First-principles data

InSbO₄ (Cmmm)
functional: DFT-PBEsol
polycrystalline shear modulus in the Voigt-Reuss-Hill approximation: 75.48 GPa
Young's modulus E in the Hill approximation: 198.0 GPa
ν_VRH: 0.312
polycrystalline longitudinal sound velocity: 6.420 km/s
transverse elastic wave velocity in the polycrystal: 3.357 km/s
ΘD (elastic): 482.8 K

K5CuO2Te (P4/mmm)
functional: DFT-PBEsol
polycrystalline shear modulus in the Voigt-Reuss-Hill approximation: 11.31 GPa
Young's modulus E in the Hill approximation: 29.44 GPa
c11: 45.63 GPa
c12: 9.12 GPa
c13: 15.74 GPa

Cs₃TeO₄F (I4/mcm)
functional: DFT-PBEsol
polycrystalline shear modulus in the Voigt-Reuss-Hill approximation: 12.29 GPa
Young's modulus E in the Hill approximation: 31.32 GPa
c11: 35.39 GPa
c12: 12.90 GPa
c13: 18.57 GPa

In₄GaAs₄Bi (R3m)
functional: PET-OMAD-S (machine-learned potential)
polycrystalline shear modulus in the Voigt-Reuss-Hill approximation: 23.54 GPa
Young's modulus E in the Hill approximation: 61.01 GPa
c11: 86.60 GPa
c12: 34.38 GPa
c13: 28.42 GPa
c33: 93.48 GPa

In₆P₂AsSb₃ (P3m1)
functional: SevenNet-l3i5 (machine-learned potential)
polycrystalline shear modulus in the Voigt-Reuss-Hill approximation: 17.20 GPa
Young's modulus E in the Hill approximation: 45.50 GPa
c11: 66.52 GPa
c12: 32.26 GPa
c13: 28.55 GPa
c33: 73.57 GPa

Sc5OsPd4 (P4/mmm)
functional: SevenNet-l3i5 (machine-learned potential)
polycrystalline shear modulus in the Voigt-Reuss-Hill approximation: 25.51 GPa
Young's modulus E in the Hill approximation: 71.76 GPa
c11: 152.5 GPa
c12: 113.0 GPa
c13: 116.1 GPa
c33: 155.7 GPa

MnPd2Al4 (R-3m)
functional: PET-OMat-S (machine-learned potential)
polycrystalline shear modulus in the Voigt-Reuss-Hill approximation: 53.69 GPa
Young's modulus E in the Hill approximation: 140.2 GPa
c11: 197.6 GPa
c12: 88.86 GPa
c13: 74.41 GPa
c33: 214.2 GPa

HgLi₄P₂ (R3̄m)
functional: MACE-MPA-0 (machine-learned potential)
polycrystalline shear modulus in the Voigt-Reuss-Hill approximation: 18.80 GPa
Young's modulus E in the Hill approximation: 47.97 GPa
c11: 76.92 GPa
c12: 20.67 GPa
c13: 11.55 GPa
c33: 80.19 GPa

Co₃Fe₂Ge (P3̄m1)
functional: MACE-MPA-0 (machine-learned potential)
polycrystalline shear modulus in the Voigt-Reuss-Hill approximation: 93.51 GPa
Young's modulus E in the Hill approximation: 244.2 GPa
c11: 380.2 GPa
c12: 153.2 GPa
c13: 111.1 GPa
c33: 378.4 GPa

PtSrH₄ (Immm)
functional: PET-OMat-S (machine-learned potential)
polycrystalline shear modulus in the Voigt-Reuss-Hill approximation: 13.94 GPa
Young's modulus E in the Hill approximation: 37.23 GPa
ν_VRH: 0.336
polycrystalline longitudinal sound velocity: 2.983 km/s
transverse elastic wave velocity in the polycrystal: 1.484 km/s
ΘD (elastic): 213.4 K

CmO2 (Fm-3m)
functional: DFT-PBEsol
polycrystalline shear modulus in the Voigt-Reuss-Hill approximation: 64.57 GPa
Young's modulus E in the Hill approximation: 174.0 GPa
c11: 335.0 GPa
c12: 117.2 GPa
c44: 44.87 GPa
highest spin moment of any atom: 6.041 μB

rutile GeO2 (P42/mnm)
functional: DFT (r2SCAN)
polycrystalline shear modulus in the Voigt-Reuss-Hill approximation: 151.9 GPa
Young's modulus E in the Hill approximation: 380.1 GPa
c11: 341.8 GPa
c12: 188.2 GPa
c13: 177.2 GPa
experiment: shear modulus = 150 GPa (tetragonal, isotropic average), Young's modulus = 378 GPa (tetragonal, isotropic average), C11 = 337.2 GPa (rutile structure, 298 K), C12 = 188.2 GPa (rutile structure, 298 K), C13 = 187.4 GPa (rutile structure, 298 K)

TaHf₈ (I4/mmm)
functional: MACE-MPA-0 (machine-learned potential)
polycrystalline shear modulus in the Voigt-Reuss-Hill approximation: 22.57 GPa
Young's modulus E in the Hill approximation: 63.73 GPa
c11: 166.5 GPa
c12: 78.44 GPa
c13: 115.2 GPa
c33: 131.6 GPa

AlInZrLu (P4mm)
functional: PET-OMAD-S (machine-learned potential)
polycrystalline shear modulus in the Voigt-Reuss-Hill approximation: 44.60 GPa
Young's modulus E in the Hill approximation: 113.4 GPa
c11: 127.7 GPa
c12: 45.76 GPa
c13: 66.79 GPa
c33: 132.1 GPa

AuCuK₂C₄ (P4/mmm)
functional: PET-MAD-S 1.6+D3(BJ) (machine-learned potential)
polycrystalline shear modulus in the Voigt-Reuss-Hill approximation: 17.56 GPa
Young's modulus E in the Hill approximation: 45.55 GPa
c11: 29.74 GPa
c12: 15.58 GPa
c13: 1.26 GPa
c33: 384.2 GPa

Sr₂Te₃ (P1̄)
functional: DFT-PBEsol
polycrystalline shear modulus in the Voigt-Reuss-Hill approximation: 11.82 GPa
Young's modulus E in the Hill approximation: 31.22 GPa
ν_VRH: 0.321
polycrystalline longitudinal sound velocity: 2.950 km/s
transverse elastic wave velocity in the polycrystal: 1.514 km/s

Fe6Co2PdNi (P4mm)
functional: EAM (force field)
remark: doubtful: it relaxed to a cell whose proportions differ from the given one's by over 8%
polycrystalline shear modulus in the Voigt-Reuss-Hill approximation: 60.85 GPa
Young's modulus E in the Hill approximation: 163.1 GPa
c11: 208.5 GPa
c12: 152.4 GPa
c13: 154.7 GPa
c33: 188.2 GPa

GaCoAu₄ (Cmmm)
functional: MACE-MPA-0 (machine-learned potential)
polycrystalline shear modulus in the Voigt-Reuss-Hill approximation: 25.56 GPa
Young's modulus E in the Hill approximation: 72.00 GPa
ν_VRH: 0.408
polycrystalline longitudinal sound velocity: 3.270 km/s
transverse elastic wave velocity in the polycrystal: 1.286 km/s
ΘD (elastic): 170.8 K

Hf₃Si₅Ge (C2), in the Ti₃Si₅Ge lattice
functional: PET-MAD-S 1.6 (machine-learned potential)
polycrystalline shear modulus in the Voigt-Reuss-Hill approximation: 122.0 GPa
Young's modulus E in the Hill approximation: 307.3 GPa
ν_VRH: 0.259
polycrystalline longitudinal sound velocity: 6.205 km/s
transverse elastic wave velocity in the polycrystal: 3.537 km/s
ΘD (elastic): 483.8 K

ThK₄O₄ (C2/m)
functional: SevenNet-l3i5+D3(BJ) (machine-learned potential)
polycrystalline shear modulus in the Voigt-Reuss-Hill approximation: 19.45 GPa
Young's modulus E in the Hill approximation: 49.30 GPa
ν_VRH: 0.267
polycrystalline longitudinal sound velocity: 3.889 km/s
transverse elastic wave velocity in the polycrystal: 2.192 km/s
ΘD (elastic): 264.8 K

HfCuZn (P-62m)
functional: SevenNet-0 (machine-learned potential)
polycrystalline shear modulus in the Voigt-Reuss-Hill approximation: 17.13 GPa
Young's modulus E in the Hill approximation: 49.36 GPa
c11: 164.7 GPa
c12: 118.6 GPa
c13: 135.7 GPa
c33: 139.8 GPa

Zr₅Se₄ (I4/m)
functional: SevenNet-l3i5 (machine-learned potential)
polycrystalline shear modulus in the Voigt-Reuss-Hill approximation: 31.97 GPa
Young's modulus E in the Hill approximation: 83.05 GPa
c11: 92.67 GPa
c12: 55.38 GPa
c13: 47.51 GPa
c33: 139.5 GPa

ScOF (R3̄m)
functional: SevenNet-0 (machine-learned potential)
polycrystalline shear modulus in the Voigt-Reuss-Hill approximation: 58.48 GPa
Young's modulus E in the Hill approximation: 152.5 GPa
c11: 231.7 GPa
c12: 98.78 GPa
c13: 104.0 GPa
c33: 134.5 GPa

Ga13C2 (R-3m)
functional: PET-OMat-S (machine-learned potential)
polycrystalline shear modulus in the Voigt-Reuss-Hill approximation: 34.16 GPa
Young's modulus E in the Hill approximation: 85.73 GPa
c11: 98.90 GPa
c12: 36.47 GPa
c13: 29.88 GPa
c33: 137.9 GPa

Zn₃Mg₃S₄Te₂ (P3m1)
functional: DFT-PBEsol
polycrystalline shear modulus in the Voigt-Reuss-Hill approximation: 17.77 GPa
Young's modulus E in the Hill approximation: 48.10 GPa
c11: 81.82 GPa
c12: 41.08 GPa
c13: 35.16 GPa
c33: 107.0 GPa

Hg₂CdMgTe₄ (P3m1)
functional: PET-OMat-S (machine-learned potential)
polycrystalline shear modulus in the Voigt-Reuss-Hill approximation: 12.61 GPa
Young's modulus E in the Hill approximation: 33.48 GPa
c11: 50.99 GPa
c12: 27.11 GPa
c13: 19.69 GPa
c33: 56.55 GPa

Mg6Ag2Ga (P-3m1)
functional: PET-MAD-S 1.6 (machine-learned potential)
polycrystalline shear modulus in the Voigt-Reuss-Hill approximation: 18.63 GPa
Young's modulus E in the Hill approximation: 50.12 GPa
c11: 100.2 GPa
c12: 44.02 GPa
c13: 21.81 GPa
c33: 110.4 GPa

spinel CdAl2O4 (Fd-3m), at 4 GPa
functional: DFT-PBEsol
polycrystalline shear modulus in the Voigt-Reuss-Hill approximation: 68.63 GPa
Young's modulus E in the Hill approximation: 185.2 GPa
c11: 256.6 GPa
c12: 178.5 GPa
c44: 100.0 GPa

Ca2SnO4 (I4/mmm), at 16 GPa
functional: vdW-DF3-opt2
polycrystalline shear modulus in the Voigt-Reuss-Hill approximation: 84.34 GPa
Young's modulus E in the Hill approximation: 221.3 GPa
c11: 370.9 GPa
c12: 81.26 GPa
c13: 125.3 GPa

Ag2CuRu2 (I4/mmm)
functional: SevenNet-0 (machine-learned potential)
polycrystalline shear modulus in the Voigt-Reuss-Hill approximation: 9.00 GPa
Young's modulus E in the Hill approximation: 26.38 GPa
c11: 186.2 GPa
c12: 98.67 GPa
c13: 105.6 GPa
c33: 177.6 GPa

WTiCs₂N₄ (I4̄)
functional: MACE-MPA-0 (machine-learned potential)
polycrystalline shear modulus in the Voigt-Reuss-Hill approximation: 21.72 GPa
Young's modulus E in the Hill approximation: 58.53 GPa
c11: 103.8 GPa
c12: 36.46 GPa
c13: 52.86 GPa
c33: 82.97 GPa

Cs₂TeO₃ (P321)
functional: DFT-PBEsol
polycrystalline shear modulus in the Voigt-Reuss-Hill approximation: 7.18 GPa
Young's modulus E in the Hill approximation: 19.27 GPa
c11: 35.94 GPa
c12: 18.78 GPa
c13: 11.13 GPa